Calculated properties

1. Si0.5Ge0.5(100) with OH and H coadsorbed at the Si and Ge sites, respectively, of every dimer, on alternate sides of the row, C atom (in C4F6; bonded to F and 2 C, and to Ge of the surface) of reacted hexafluorobutadiene (inserted into a surface Ge-Si bond), surface coverage 0.82 nm⁻²: r2SCAN ΔSCF on r2SCAN+rVV10 geometries (remark: its lab check passed, but had no case like this; one random arrangement of the alloy; other products may be lower) C 1s BE (vs. E_vac of the adsorbate-free surface, one-point calibration to experiment) 291.62 eV
2. GaN:Ca (layered hexagonal, planarity enforced, Ca = 18.8% of cations, compensating V_N = 6.25% of N sites), cell and ions relaxed to zero stress, single Ga39Ca9N45 SQS cell: r2SCAN+rVV10 (remark: not checked against measurements) lattice constant a 3.397 Å, unit-cell edge c 4.759 Å
3. an intermediate of the gas-phase ligand exchange TiH3Cl + BH3 → TiH4 + BH2Cl, singlet, with both the old and the new bonds: ωB97M-V//ωB97X-D3(BJ) (remark: not checked against measurements) enthalpy relative to the separated reactants at 298 K -81.3 kJ/mol
4. orthorhombic germanium selenide, rhenium on the germanium site (Re_{Ge}): r2SCAN+rVV10 (remark: this charge state isn't settled) dNN(Re–Ge) at q = -2 2.42 Å, Re off-site displacement, q = -2 0.96 Å
5. amorphous indium-zinc oxide (1:2 In:Zn), In atom (neighbours O at 2.13, 2.15, 2.17, 2.19 and 2.46 Å; H at 1.84 Å; nearest metal In at 2.98 Å; 1.84 Å from the defect) at an O vacancy holding one H (charge +1; as H on metal; the missing O was bonded to 3 In and 2 Zn; nearest metals Zn at 1.9 Å, In at 2.1 Å, In at 2.5 Å, In at 2.7 Å and Zn at 2.7 Å): DFT (r2SCAN) (remark: not checked against measurements; a learned potential made the glass; without the cell's charged background, about 0.2 eV higher per unit of positive charge; with the core hole its sign may differ) initial-state ΔBE(In 1s) vs. the In mean in the defect-free film -0.07 eV, change in the atom's initial-state In 1s binding energy on introducing the defect 0.30 eV
6. SiGe (F-43m) with Be replacing 3.12% of the Si atoms (7.3×10²⁰ cm⁻³), chemically ordered alloy, periodic neutral impurities, r2SCAN lattice of the undoped host, spin-orbit coupling neglected: TASK on r2SCAN geometries (remark: not checked against measurements) hole Fermi energy measured down from the top of the valence band 0.469 eV, height of the conduction-band minimum (CBM) above the Fermi energy 1.480 eV
7. amorphous In-Ga-Zn oxide (In:Ga:Zn = 2:1:3), In atom (bonded to 6 O at 2.11 to 2.31 Å), defect-free, quenched sample 4: HSE06 on r2SCAN geometries (remark: such values missed their lab check, which had only other elements; a learned potential made the glass) indium-115 quadrupolar coupling C_Q 222 MHz
8. gas-phase insertion reaction of SiH2 with RuCl4 giving Ru(SiH2Cl)Cl3: r2SCAN-D4//ωB97X-D3(BJ) (remark: the same calculation in ωB97M-V missed its lab check on transition metals' reaction enthalpies; a ground state's spin is unsure) enthalpy of reaction at 298 K -379.9 kJ/mol
9. three-step thermal ALD of CoSi2 using CoCl2(TMEDA) followed by SiHCl3 and then H2 on the Co/Si-terminated (110) face of CoSi2, doses: 10 Pa for 2 s then 100 Pa for 10 s then 100 Pa for 10 s, with 5 s purges, tmeda: tetramethylethylenediamine: a mean-field microkinetic model on r2SCAN+rVV10//rev-vdW-DF2 (worse than guessing on published processes) (remark: this model missed its lab check; growth from the precursor alone may be false; the model has no sink for the precursor's carbon, so any that stays limits growth; some by-products' volatility is assumed; self-limited growth, off the film's composition, with solid Si3N4 favoured) net Co GPC at 300 °C 2.7 atoms/nm², net Si GPC at 300 °C 2.8 atoms/nm²
10. a-Al2O3/a-InGaZn4O7 stack, O vacancy with added F (charge +1; 0.3 Å into the amorphous Al2O3 from the interface; nearest its centre are F at 0.0 Å, Al at 1.8 Å and Zn at 2.1 Å) in a stack: PBEsol on HSE06 geometries (remark: atoms' shifts narrowly missed their lab check; one small model of the interface) change in O 1s binding energy on introducing the defect (initial-state model, single atom, lower in value of 2 kinds of site 2.9 Å from the defect centre) 0.15 eV, defect-induced ΔEB(O 1s) (initial state, one atom 2.9 Å from the defect center, higher of 2 distinct values there) 0.28 eV, initial-state Ga 2p binding energy shift due to the defect, for a single atom 2.9 Å from the defect centre 0.46 eV, change in O 1s binding energy on introducing the defect (initial-state model, single atom, lower in value of 2 kinds of site 3.0 Å from the defect centre) 0.37 eV, defect-induced ΔEB(O 1s) (initial state, one atom 3.0 Å from the defect center, higher of 2 distinct values there) 0.72 eV, defect-induced O 1s BE shift without final-state effects (mean of 2 atoms 3.3 Å from the defect center) 0.23 eV
11. Mo substituted for Si at the (211) twin boundary of C11b-type WSi2, one segregated atom for every 0.85 nm² of boundary: DFT (r2SCAN) (remark: not checked against measurements) change in Griffith work of interfacial separation per solute atom (Rice-Wang, negative if embrittling), solute at the energetically preferred site on either fracture surface 0.17 eV, Δ(2γ_int), solute at its most stable site on either fracture surface 0.03 J/m², energy to transfer the solute from a substitutional site in bulk WSi2 to its most stable site on either fracture surface -3.09 eV
12. subsurface interstitial N under the Si-terminated hexagonal MoSi2(10-11) surface, weakest-bound of 7 N_ads per cell (9.8 nm⁻²) taken to its lowest-energy N_sub site ≤ 2.15 Å deep, the rest remaining N_ads: rev-vdW-DF2 (remark: this method missed its lab check on pure metals; the layer reconstructs the surface, and other reconstructions may be lower; a whole plane shifted sideways, so it may depend on the slab's size) energy difference ΔE with respect to N at the surface adsorption site -0.03 eV
13. a-Al2O3/a-In3GaZn2O8 stack, In atom (bonded to 5 O at 2.06 to 2.31 Å and 1 F at 2.27 Å; bonded to the added F; 6.6 Å into the amorphous In3GaZn2O8 from the other interface) at an O vacancy with added 2 F (charge 0; 6.6 Å into the amorphous In3GaZn2O8 from the interface) in a stack: r2SCAN ΔSCF on HSE06 geometries (remark: atoms' shifts narrowly missed their lab check; one small model of the interface; includes a wider rearrangement of the stack) change in the same atom's In 3d binding energy on introducing the defect 0.41 eV
14. H-doped ZnO (P63mc, 1.39% of O sites substituted, 5.9×10²⁰ cm⁻³), neutral dopants on a regular lattice, r2SCAN cell of the dopant-free crystal, SOC off: LAK on r2SCAN geometries (remark: the same calculation in HSE06 missed its lab check) BM shift (undoped host, RBA, same electron density n) 0.923 eV, optical mass for the same number of electrons added to the frozen bands of the undoped host 0.398 m0, unscreened plasma frequency ħω_p (rigid-band model of the undoped host, same electron density) 1.43 eV
15. clean a-Al2O3, ligand transfer O* + TiF4 → O-TiF3* + F*, which hands F to a top Al atom (originally bonded to 3 O), 1.11 nm^2 surface supercell: r2SCAN+rVV10 (remark: one patch of a glass that a learned potential made) F-Al separation at the saddle point (bond formed in the reaction) 1.68 Å, Ti-O separation at the saddle point (bond formed in the reaction) 1.89 Å, interatomic Ti-F distance in the activated complex (bond cleaved by the reaction) 2.83 Å, lower bound on the imaginary frequency of the transition state 93 cm⁻¹
16. 3C-silicon carbide (No. 216), copper on the silicon site (Cu_{Si}), total spin moment of 3 μB in the 0 charge state and 2 μB in the -1 charge state: DFT (r2SCAN) (remark: the spin is unsure; such energies were too low in their lab check) Eem^vert (e⁻ capture, initial q = 0) 0.40 eV, Franck-Condon photoionization energy for electron release from charge -1 0.88 eV, Eem for hole capture at q = -1 (vertical, if radiative) 0.85 eV, vertical absorption energy for exciting a valence band electron to the defect at charge 0 1.32 eV
17. Ge dangling bond back-bonded to three Ge atoms near the SiO2/Ge(001) interface, 1.1 Å into the Ge from interface 2, total charge 0, reaction: Ge-H → bare Ge + H in a nearby bond: RPBE (remark: one path at one site in one model; the products have a lower arrangement; not checked against measurements) reverse energy barrier 0.44 eV, reaction energy, ΔE 1.13 eV
18. bare diamond(100), with symmetric dimers (2×1), surface C atom (bonded to 3 C, and to C of the adsorbate; level with the adsorbate-free surface's top heavy atom) beside reacted acetic acid (split into C2H3O2 (on C) and H (on C)), coverage 0.99 per nm²: r2SCAN ΔSCF on r2SCAN+rVV10 geometries (remark: other products may be lower) C 1s BE (vs. E_vac of the adsorbate-free surface, one-point calibration to experiment) 290.38 eV, carbon 1s core-electron binding energy shift (ΔCEBE) from the same level in the substrate -0.57 eV, initial-state C 1s chemical shift referenced to the substrate signal -0.69 eV, final-state term of ΔEB(C 1s) relative to the substrate peak 0.12 eV
19. tantalum hemicarbide (No. 164), lanthanum diffusion via vacancies, at a Ta lattice site with a paired Ta vacancy, rich limits bounded by the pure elements or by spontaneously forming vacancies, no competing compounds included: PBEsol on r2SCAN geometries (remark: the same calculation in r2SCAN missed its lab check; diffusion in real samples may be far faster) activation energy of diffusion with equilibrium vacancies, Ta-rich 7.83 eV, activation energy of diffusion with equilibrium vacancies, C-rich 6.83 eV
20. reaction Ir(Cp)* + O* → Ir* + cyclo[CH(O)CHCHCHCH]* on Ir(100): optB88-vdW//rev-vdW-DF2 (remark: the same calculation in rev-vdW-DF2 missed its lab check; the saddle is only one stage's, and another may be higher; DFT didn't follow the whole path; the saddle is mainly another motion than the bond's breaking) ΔE‡ from the separately adsorbed reactants 1.83 eV
21. cubic yttrium oxide, complex formed by zirconium on the yttrium site and fluorine on the oxygen site (Zr_{Y}–F_{O}), charge -1, spin 1/2, on the Y site with 6 O at a mean 2.28 Å, about C1 symmetry, nucleus: Zr with 5 O at 2.07 to 2.44 Å, part of the defect, 3.94 Å from the atom with the most spin: r2SCAN on HSE06 geometries (remark: hardly checked against measurements for such a metal; the isotropic part lacks core polarization; in a test radical the isotropic part was over 25% off the all-electron value) Zr-91 spin-dipolar hyperfine constant A_dip (A∥ = A_iso + 2A_dip) -0.19 MHz
22. LuAlSi (No. 63), monocrystalline with (111) top facet, current flow along [1-10], zero surface specularity: r2SCAN + a Boltzmann size-effect model (remark: not checked against measurements; its bulk resistivity comes from a calculation that missed its lab check) ρ_film (5 nm, 295 K) 56.7 μΩ cm, ρ_film (10 nm, 295 K) 40.6 μΩ cm, ρ_film (20 nm, 295 K) 32.0 μΩ cm
23. AlN(10-10) fully covered with Al–NH2 and N–H groups (one adsorbate per top-layer Al or N), band of the bend of NH bonded to three Al (the 3rd highest in wavenumber of 3 such; 2 modes per cell) at the reacting site after the step N-H* + N-Hf(NH2)3* → (N)2Hf(NH2)2* + NH3 (earlier: HfCl4 binds at N-H and loses Cl as HCl, then NH3 replaces the grafted group's Cl with NH2, releasing HCl (three times)), supercell cross-section 0.9 nm²: DFT-PBEsol (remark: the product may have lower forms) intensity-weighted mean harmonic frequency 903 cm⁻¹
24. Ru(EtCp)2 adsorbed on bare In0.5Ga0.5As(110), coverage 0.51 per nm², intact: HSE06-D3//r2SCAN+rVV10 (remark: the same calculation in r2SCAN+rVV10 missed its lab check; the alloy is an ordered stand-in) electronic adsorption energy ΔE_ads, exothermic negative -1.22 eV
25. HfS2 (P-3m1), cleavage on the (10-10) plane, 1T polytype, cut between atomic planes 1.05 Å apart, with S outermost on both sides: r2SCAN+rVV10 (remark: on a k-mesh that may miss the band edges) calculated Eg with the two halves rigidly pulled apart by 0.15 Å 1.30 eV, calculated Eg with the two halves rigidly pulled apart by 0.3 Å 1.27 eV, calculated Eg with the two halves rigidly pulled apart by 0.45 Å 1.25 eV, calculated Eg with the two halves rigidly pulled apart by 0.53 Å 1.25 eV, calculated Eg with the two halves rigidly pulled apart by 0.6 Å 1.25 eV, calculated Eg with the two halves rigidly pulled apart by 0.8 Å 1.28 eV
26. gaseous Mo(CO)(NO), name: carbonyl(nitrosyl)molybdenum: G0W0@ωB97X-D3(BJ)//ωB97X-D3(BJ) (remark: not checked against measurements; a ground state's spin is unsure) BE of occupied level 1 (levels counted from the highest, degeneracies grouped) 7.2 eV, BE of occupied level 2 (levels counted from the highest, degeneracies grouped) 7.3 eV, BE of occupied level 3 (levels counted from the highest, degeneracies grouped) 7.6 eV, BE of occupied level 4 (levels counted from the highest, degeneracies grouped) 8.4 eV, BE of occupied level 5 (levels counted from the highest, degeneracies grouped) 8.4 eV, BE of occupied level 6 (levels counted from the highest, degeneracies grouped) 8.7 eV
27. otherwise clean InP(111)A-2×2, reaction H2(g) + Cl* → H* + HCl(g) (exchange with a surface group; the molecule's H atom bonds to the surface group's Cl atom, and the rest of the molecule stays on the surface) at a surface In atom, a neighbouring P bears H, 1.80 nm² cell: r2SCAN+rVV10 ZPE correction to the reaction energy, separated reactants → separated products 0.05 eV
28. Ru (P63/mmc), cleavage through a sheet of Co on Ru sites in the (0001) plane, 7.9 Co per nm² or 1 per 2 primitive cells of the plane, neutral cell, cut between atomic planes 2.13 Å apart: r2SCAN+rVV10 on r2SCAN geometries (remark: the same calculation in r2SCAN missed its lab check) change in relaxed work of separation per Co atom (bulk-to-surface segregation energy, negative if embrittling) -0.38 eV, relative change in relaxed work of separation with respect to the pure crystal -7.4 %
29. amorphous indium-zinc oxide (2:1 In:Zn), In atom (bonded to 6 O; 3.81 Å from the defect) at an O vacancy holding two H (charge 0; as two H on metals; the missing O was bonded to 4 In; nearest metals In at 1.9 Å, In at 2.1 Å, In at 2.4 Å, In at 2.6 Å and In at 3.4 Å): DFT (r2SCAN) (remark: not checked against measurements; a learned potential made the glass; with the core hole its sign may differ) initial-state ΔBE(In 1s) vs. the In mean in the defect-free film -0.03 eV, change in the atom's initial-state In 1s binding energy on introducing the defect -0.05 eV
30. clean β-Si3N4(0001) surface, C atom (in C5H7O2; bonded to O and 2 C, and to N of the surface; one of 2 alike) of reacted acetylacetone (enol) (split into C5H7O2 (on N and Si) and H (on N)), surface coverage 0.67 nm⁻²: PBEsol ΔSCF on r2SCAN+rVV10 geometries (remark: not checked against measurements; the surface is metastable, as it has a lower form; other products may be lower) C 1s binding energy shift referenced to the C bonded to O and 2 C in gas-phase Hacac, C-O bond length 1.25 Å, C-C bond lengths 1.43 to 1.50 Å 0.34 eV
31. H_i in a-In-Mg-O (In:Mg = 5:1), N = 145 atoms, sample 1: DD-PBE0 + transition-state theory with r2SCAN prefactors (remark: a learned potential made the glass; the activation energy is too high, to judge by measurements on In-Ga-Zn oxides) lg(D / cm² s⁻¹) at 100 °C for q = +1 -19.2, lg(D / cm² s⁻¹) at 200 °C for q = +1 -15.6, lg(D / cm² s⁻¹) at 300 °C for q = +1 -13.3, lg(D / cm² s⁻¹) at 400 °C for q = +1 -11.7
32. titanium monosilicide (No. 62), unsupported (100) film with a thickness of 2.93 nm, made, slab of 36 atomic planes cleaved to leave Ti 0.86 Å above the underlying Si plane on each face, conduction along [010] at 300 K: RPBE on rescaled r2SCAN geometries (remark: not checked against measurements) ballistic Landauer conductance per width 7.82 G₀/nm, Sharvin conductance per unit area 0.205 ×10¹⁵ S/m², ballistic G/A as a fraction of the bulk value 0.811, conductivity relative to bulk at the same constant relaxation time 0.543